Calculated properties

When SrCaCr2O8 (I-4m2, No. 119) is calculated with DFT-r2SCAN, the Voigt–Reuss–Hill shear modulus is 24.95 GPa, the VRH Young's modulus is 67.11 GPa, the single-crystal elastic constant C11 is 135.5 GPa, the single-crystal elastic constant C12 is 18.92 GPa and the single-crystal elastic constant C13 is 42.49 GPa.

When MnFe2Pt2Co (P4/mmm, No. 123) is calculated with PET-OMat-S (machine-learned potential), the Voigt–Reuss–Hill shear modulus is 68.50 GPa, the VRH Young's modulus is 182.5 GPa, the single-crystal elastic constant C11 is 265.8 GPa, the single-crystal elastic constant C12 is 116.7 GPa, the single-crystal elastic constant C13 is 156.6 GPa and the single-crystal elastic constant C33 is 236.6 GPa.

When Rb2CaBr2I2 (I4/mmm, No. 139) is calculated with PET-MAD-S 1.6 (machine-learned potential), the Voigt–Reuss–Hill shear modulus is 6.84 GPa, the VRH Young's modulus is 17.66 GPa, the single-crystal elastic constant C11 is 34.14 GPa, the single-crystal elastic constant C12 is 6.82 GPa, the single-crystal elastic constant C13 is 5.41 GPa and the single-crystal elastic constant C33 is 24.54 GPa.

We ran SevenNet-l3i5+D3(BJ) (machine-learned potential) on LaSnO2Br (I4mm, No. 107) and found that its Voigt–Reuss–Hill shear modulus is 20.58 GPa, its VRH Young's modulus is 51.18 GPa, its single-crystal elastic constant C11 is 84.93 GPa, its single-crystal elastic constant C12 is 48.35 GPa, its single-crystal elastic constant C13 is 19.55 GPa and its single-crystal elastic constant C33 is 26.12 GPa.

We ran DFT-r2SCAN on Ag3Cd2SbO6 (C2/m, No. 12) (cell parameters taken from Ag3Cd2BiO6) and found that its Voigt–Reuss–Hill shear modulus is 29.06 GPa, its VRH Young's modulus is 78.75 GPa, its Hill-averaged Poisson ratio is 0.355, its polycrystalline longitudinal sound velocity is 4.373 km s⁻¹ and its isotropic aggregate VS is 2.074 km s⁻¹.

We ran PET-OMat-S (machine-learned potential) on BaYCu2Ge2 (P-3m1, No. 164) and found that its Voigt–Reuss–Hill shear modulus is 33.89 GPa, its VRH Young's modulus is 85.90 GPa, its single-crystal elastic constant C11 is 127.1 GPa, its single-crystal elastic constant C12 is 26.93 GPa, its single-crystal elastic constant C13 is 43.64 GPa and its single-crystal elastic constant C33 is 78.86 GPa.

We ran SevenNet-0 (machine-learned potential) on AuAlSe2 (R3m) and found that its Voigt–Reuss–Hill shear modulus is 7.42 GPa, its VRH Young's modulus is 20.67 GPa, its single-crystal elastic constant C11 is 87.10 GPa, its single-crystal elastic constant C12 is 71.74 GPa, its single-crystal elastic constant C13 is 15.25 GPa and its single-crystal elastic constant C33 is 19.90 GPa.

We ran DFT-PBEsol on TlAgPtF6 (P312, No. 149) and found that its Voigt–Reuss–Hill shear modulus is 6.42 GPa, its VRH Young's modulus is 17.77 GPa, its single-crystal elastic constant C11 is 50.17 GPa, its single-crystal elastic constant C12 is 40.91 GPa and its single-crystal elastic constant C13 is 19.11 GPa.

When Ga2AlN3 (C222, No. 21) is calculated with DFT-r2SCAN, the Voigt–Reuss–Hill shear modulus is 116.6 GPa, the VRH Young's modulus is 292.7 GPa, the Hill-averaged Poisson ratio is 0.255, the Vickers hardness (empirical model) is 17.61 GPa and the polycrystalline longitudinal sound velocity is 8.251 km s⁻¹.

We ran PET-OMat-S (machine-learned potential) on YScSi (I4/mmm, No. 139) and found that its Voigt–Reuss–Hill shear modulus is 46.11 GPa, its VRH Young's modulus is 113.3 GPa, its single-crystal elastic constant C11 is 113.2 GPa, its single-crystal elastic constant C12 is 46.59 GPa, its single-crystal elastic constant C13 is 39.59 GPa and its single-crystal elastic constant C33 is 151.2 GPa.

We ran SevenNet-0 (machine-learned potential) on Zn2GePbP4 (I-4) and found that its Voigt–Reuss–Hill shear modulus is 17.35 GPa, its VRH Young's modulus is 47.14 GPa, its single-crystal elastic constant C11 is 71.13 GPa, its single-crystal elastic constant C12 is 46.68 GPa, its single-crystal elastic constant C13 is 47.77 GPa and its single-crystal elastic constant C33 is 73.23 GPa.

When Nb2TiGeC4 (P3m1, No. 156) (cell parameters taken from Nb2TiSiC4) is calculated with MACE-MPA-0 (machine-learned potential), the Voigt–Reuss–Hill shear modulus is 41.04 GPa, the VRH Young's modulus is 114.4 GPa, the single-crystal elastic constant C11 is 282.1 GPa, the single-crystal elastic constant C12 is 172.0 GPa, the single-crystal elastic constant C13 is 157.4 GPa and the single-crystal elastic constant C33 is 169.3 GPa.

We ran vdW-DF2 on ordered Cd0.2Hg0.8S (I-4, No. 82) and found that its Voigt–Reuss–Hill shear modulus is 11.94 GPa, its VRH Young's modulus is 32.66 GPa, its single-crystal elastic constant C11 is 53.84 GPa, its single-crystal elastic constant C12 is 32.71 GPa, its single-crystal elastic constant C13 is 37.09 GPa and its single-crystal elastic constant C33 is 49.42 GPa.